VRh8 (space group I4/mmm), (110) surface, 11.3 Å film
functional: HSEsol
remark: doubtful: it includes the strain energy of another functional's geometry
surface energy: 2.74 J/m2

Ca8Ga2Si (space group C2/m), (110) surface, 9.9 Å film
functional: BEEF-vdW
remark: doubtful: it includes the strain energy of another functional's geometry
surface energy: 0.69 J/m2

Ti2VGe2 (space group #127), (101) surface, 10.8 Å thin film
functional: rev-vdW-DF2
remark: doubtful: it includes the strain energy of another functional's geometry
surface energy: 2.18 J/m2

Y4Ru3Ni (space group #139), (100) surface, 4.7 Å thin film
functional: HISS
remark: doubtful: it includes the strain energy of another functional's geometry
surface energy: 1.58 J/m2

BaSF (space group #12), (100) surface, 8.8 Å thin film
functional: HSE12s
remark: doubtful: it includes the strain energy of another functional's geometry
surface energy: 0.64 J/m2

MgCdZnSe3 (space group #186), (10-10) surface, 3.6 Å thin film
functional: PBEsol
surface energy: 0.31 J/m2

Ca8Y (space group #139), (001) surface, 5.4 Å thin film
functional: PBEsol
surface energy: 0.54 J/m2

Fe2PtAl3 (space group #123), (110) surface, 8.2 Å thin film
functional: SOGGA
remark: doubtful: it includes the strain energy of another functional's geometry
surface energy: 2.16 J/m2

Mg3PdZn (space group #12), (001) surface, 11.3 Å thin film
functional: MS-B86bl
remark: doubtful: it includes the strain energy of another functional's geometry
surface energy: 1.10 J/m2

Fe2CoNi (space group #160), (11-20) surface, 4.9 Å thin film
functional: PBEsol
remark: doubtful: the cells may differ in a second way, such as a distortion that only some of them made, so their differences needn't come from the stated change
surface energy: 2.68 J/m2

Cu2Zn3 (space group #43), (100) surface, 8.7 Å thin film
functional: optB88-vdW
surface energy: 1.29 J/m2

NiCu3 (space group #139), (100) surface, 3.6 Å thin film
functional: PBEsol
surface energy: 2.08 J/m2